With PBEsol+D3, we obtain for rhombohedral Ca1 Se1 Sr1 Te1 (R3m) a hole mass (harmonic mean over directions) of 0.360 m_e. With DFT-PBEsol, we obtain for hexagonal K3 P2 Sb1 Sr3 (P-62m) (remark: doubtful) a hole mass (harmonic mean over directions) of 0.671 m_e. Calculations on orthorhombic Mg1 S1 Te3 Zn3 (Pmm2) with MGGAC (remark: doubtful) yield a hole mass (harmonic mean over directions) of 0.598 m_e. Calculations on rhombohedral Cd2 Mg1 Te4 Zn1 (R3m) with r2SCAN+rVV10+SOC yield a hole mass (harmonic mean over directions) of 0.231 m_e. Calculations on YScAlN3 (P3m1) (+2% uniaxial strain along [0001]) with DFT-PBEsol (remark: doubtful: the gap is so narrow that the bands may be inverted) yield a hole mass (harmonic mean over directions) of 0.424 m_e. With r2SCAN+D3(BJ), we obtain for monoclinic As8 Ca5 Ga4 Sr1 (C2) a hole mass (harmonic mean over directions) of 0.247 m_e and an energy of mixing from Ca3Ga2As4 and Sr3Ga2As4 in the C2/c structure of 15.30 meV/atom. Calculations on CdGe2I6 (C2/m) with vdW-DF-C09 yield a hole mass (harmonic mean over directions) of 0.878 m_e. With rMGGAC, we obtain for monoclinic At2 Ba1 H2 Mg1 O2 (Cm) a hole mass (harmonic mean over directions) of 1.004 m_e.